The (110) face of zinc-blende SiC (slab thickness 6.2 Å, H-passivated) was studied in DFT-LDA, where its theoretical direct band gap equals 2.420 eV. Measurements on bulk SiC (cubic, F-43m) find a smallest direct gap of 6.0 eV (300 K).